Simulation summary

[r2SCAN molecular dynamics] bare GaAs(110), recoil ejection of As from the surface, kick 25° from the outward normal at a random open azimuth to the As atom, which has 3 As-Ga bonds to the surface and is outermost, 1.35 nm² cell at 0 K, one trajectory after a recoil of 9.215 eV: force pulling the As back (at 123.11 fs) = 0.94 eV/Å, force pulling the As back (at 159.6 fs) = 0.33 eV/Å, force pulling the As back (at 194.37 fs) = 0.14 eV/Å